DFT results

Calculations on the (1 1 0) face of Cu4GaY5 in No. 123 (9.7 Å thick) with HSE12s (remark: doubtful: it includes the strain energy of another functional's geometry) yield a surface energy of 1.13 J m-2.

Calculations on the (1 1 0) face of AlCu2Pt in No. 216 (4.2 Å thick) with WC (remark: doubtful: it includes the strain energy of another functional's geometry) yield a surface energy of 1.83 J m-2.

Calculations on the (10-10) surface of Sc6ZnTe2 in P-62m (6.7 Å film) with r2SCAN+SOC (remark: doubtful: it includes the strain energy of another functional's geometry) yield a surface energy of 0.92 J m-2.

Calculations on the (110) surface of Ta4Ru3Al in P4/mmm (10.6 Å film) with HSE06 (remark: doubtful: it includes the strain energy of another functional's geometry) yield a surface energy of 2.09 J m-2.

Calculations on the (11-20) surface of Ti4C2PSe in P-6m2 (4.8 Å film) with PET-OMAD-S (machine-learned potential) yield a surface energy of 2.44 J m-2.

With PBEsol, we obtain for the (0 1 0) face of alpha-lead dioxide (8.9 Å thick) a surface energy of 0.98 J m-2.

With EAM (force field), we obtain for the (1 0 0) face of Ag4Cu in No. 63 (7.9 Å thick) a surface energy of 0.96 J m-2.

With mBEEF, we obtain for the (11-20) face of AsHf2P in No. 160 (7.3 Å thick) (remark: doubtful: it includes the strain energy of another functional's geometry) a surface energy of 1.66 J m-2.